Simulation summary

Within r2SCAN+rVV10, the etch step (*O)2HfF2 + HF(g) → (*O)HfF3 + *OH (HF breaking the Hf-O back bond; once the site has reacted with 1 HF; Hf in place of the reacting Si atom; the site also has a dative bond to *OH) on single-silanol-terminated (101) surface of α-cristobalite SiO2 with a hydroxyl density of 4.9 nm⁻² (in-plane cell area of 1.63 nm²) (remark: this method missed its lab check on barriers; the saddle covers only part of the step) is found to have an activation energy from the adsorbed state of 0.24 eV, a ΔETS vs. isolated reactants of -0.54 eV, a reverse barrier from an intermediate of 0.29 eV and an overall Ea (max. rise from any state to a later state) of 0.24 eV. Within rev-vdW-DF2//r2SCAN+rVV10, the etch step NF3(g) → F (on 3 Mo) + NF2 (on 1 Mo) (NF3 breaking its N-F bond) on (110)-oriented molybdenum with a clean surface (cell area 1.12 nm²) (remark: not checked against measurements) is found to have an activation energy from the adsorbed state of -0.03 eV, a ΔETS (relative to the separated reactants) of -0.43 eV, an activation energy of the reverse reaction of 3.70 eV and an effective barrier, defined as the largest rise from any state to a later state of 0.00 eV. The reaction AsH3(g) → AsH2* + H* (dissociative adsorption) at the two atoms of one dimer (bare Si and bare Si) on clean Si(001)-2x1 with its in-plane lattice constant changed by −3.0% (surface supercell of 2.22 nm²) was studied in r2SCAN+rVV10 (remark: this method missed its lab check on barriers), where its activation energy from the adsorbed state equals 0.64 eV, its energy of the transition state above the separated reactants equals -0.38 eV and its activation energy of the reverse reaction equals 2.08 eV. The reaction Mo(cht)(CO)3 → C10H7MoO3* + H* (by C-H scission, on the surface's metal atoms; Mo(cht)(CO)3 = tricarbonyl(cycloheptatriene)molybdenum) on clean TiN(100) (supercell area of 1.16 nm²) was studied in rev-vdW-DF2//r2SCAN+rVV10 (remark: r2SCAN+rVV10 missed its lab check on barriers; the adsorbed molecule has a nearly broken bond), where its activation barrier from the adsorbed state equals 1.69 eV. The reaction Cl* + H* → HCl(g) (recombinative desorption) at neighbouring atoms of two dimers in one row (Ge-Cl and Ge-H) on otherwise H-capped Ge(001)-(2×1) slab in which one B replaces the other atom of the first atom's dimer (no H on B, 2.56 nm² surface cell) was studied in RPBE//r2SCAN+rVV10 (remark: r2SCAN+rVV10 missed its lab check on barriers; no saddle was found), where its Ea equals 1.51 eV. Within rev-vdW-DF2//r2SCAN+rVV10, the reaction OH* + BuSH → SBu* + H2O (BuSH = butanethiol) on amorphous WO3 with 4.1 OH/nm² (model of the native oxide on W) (supercell area of 1.46 nm²) (remark: r2SCAN+rVV10 missed its lab check on barriers; from a constrained structure, not a true saddle; one patch of a glass that a learned potential made) is found to have an activation barrier from the adsorbed state of 1.28 eV and a saddle-point energy relative to the isolated reactants of 0.46 eV. The ligand transfer F* + SiHCl(CH3)2 → Cl* + SiHF(CH3)2, which hands Cl to a top Y atom (originally bonded to 8 F) on YF3(010) slab (cell area 1.66 nm²) was studied in r2SCAN+rVV10 (remark: this method missed its lab check on barriers), where its activation energy from the adsorbed state equals 0.75 eV, its ΔETS (relative to the separated reactants) equals 0.13 eV, its reverse activation energy from the adsorbed products equals 1.18 eV and its effective activation energy Ea,eff (largest uphill climb from any state to a later one, desorption included) equals 0.78 eV. Within PBE0-D3(BJ) on r2SCAN+rVV10 geometries, the reaction Si-H + HBr → Si-Br + H2 of one molecule with one Si-H bond in hydrogenated amorphous silicon carbonitride (SiCN:H) with 39% H (modelled as Si36N22C28H54) (at the bond with the lowest transition state found) (remark: barely checked against measurements; the glass is a bond-switching model; probably about 0.2 eV too low, to judge by coupled cluster on molecules) is found to have a barrier height from the molecule's lowest-energy configuration adjacent to the bond of 0.72 eV. Within ωB97M-V//r2SCAN+rVV10 with a CCSD(T) cluster correction, the reaction Si2H6(g) + H* → SiH3* + SiH4(g) (exchange with a surface group; the two bonds swap partners) at a surface Ge atom next to Ge on hydrogen-covered silicon (001) 2×1 surface (surface supercell of 2.36 nm²) (remark: not checked against measurements) is found to have an activation energy from the adsorbed state of 2.55 eV, an energy of the transition state above the separated reactants of 2.08 eV, a reverse activation energy from the adsorbed products of 2.85 eV and a maximum uphill energy along the full pathway through desorption, from any state to any later one of 2.55 eV. Within r2SCAN+rVV10, the etch step *AlF2 + HCl(g) → *AlF2-Cl + H (on 1 N) (HCl splitting its H-Cl bond) on AlN(0001), with three F for every four top Al atoms (cell area 1.00 nm²) (remark: not checked against measurements; a higher saddle may lie on the way; a lower path may exist; the polar slab has an unscreened field; the saddle covers only a later part of the step) is found to have an activation energy from the adsorbed state of 1.34 eV and a ΔETS (relative to the separated reactants) of 0.05 eV. The etch step (*N)2(*NH)Si(OH) + HF(g) → (*N)2SiF(OH)···*NH2 (HF adding across the Si-N back bond (to *NH)) on (0001) surface of β-Si3N4 terminated by NH2 (6.0 nm⁻²) and NH (6.0 nm⁻²) (in-plane cell area of 1.50 nm²) was studied in HSE06-D3(BJ)//r2SCAN+rVV10 with a ωB97M-V cluster correction (remark: r2SCAN+rVV10 missed its lab check on barriers; a higher saddle may lie on the way), where its activation energy from the adsorbed state equals 1.35 eV, its ΔETS vs. isolated reactants equals 0.70 eV and its reverse barrier height equals 0.23 eV. Within RPBE//r2SCAN+rVV10, the reaction O-H* + MoO2Cl2 → O-MoO2Cl* + HCl (first ligand exchange) on hydroxylated hexagonal La2O3(0001), with 10.0 OH per nm² (1.20 nm² cell) (remark: r2SCAN+rVV10 missed its lab check on barriers; a higher saddle may lie on the way; a lower path may exist; the saddle covers only a later part of the step; the saddle may be that of another motion) is found to have an activation barrier from the start of the path of 0.97 eV, an energy of the transition state above the separated reactants of -0.74 eV, a reverse barrier from an intermediate of -0.20 eV and a maximum uphill energy along the full pathway through desorption, from any state to any later one of 1.17 eV.